Computed values

With harmonic transition-state theory on RPBE//rev-vdW-DF2, we obtain for the step CH₃CH₂I* → CH₂CH₂I* + H* on DMPD-precovered Ru(0001) (1.3 DMPD/nm²) (1.59 nm² cell, dmpd: 2,4-dimethylpentadienyl) (remark: any barrier to entering the layer is left out; the saddle is mainly another motion than the bond's breaking; may be too fast, as any rise to the separated fragments isn't counted; a reactant or product has no intact minimum; further bonds break past the saddle) a log10(sr) at 300 °C, with sr the reactive sticking coefficient without blocking by the layer of -3.2.